compound & case & theory & remark & result \\
\hline
extra carbon atom in an interstitial position near the SiO2/SiC(1-100) boundary (4H polytype) & 0.6 Å past interface 2 into the amorphous SiO2, for q = +2 bound to 1 O + 1 Si, for q = -2 bound to 3 Si & TASK & one site in one model; the same calculation in HSE06 missed its lab check & U_eff = E(q+1) + E(q−1) − 2E(q) at q = +1 1.13 eV \\
the reaction Ta(CH3O)2(NH2)* → Ta(CH3O)2(NH)* + H* on N-terminated ε-TaN(10-11) & - & harmonic transition-state theory on RPBE//rev-vdW-DF2 & the barrier may be too low, as DFT didn't follow the whole path & log10 of the forward rate constant in s⁻¹ at 200 °C 8.2; log10 of the forward rate constant in s⁻¹ at 300 °C 9.2; log10 of the forward rate constant in s⁻¹ at 400 °C 9.9; lg(k_rev/s⁻¹) at 300 °C, site-normalised, unit coverages -4.5 \\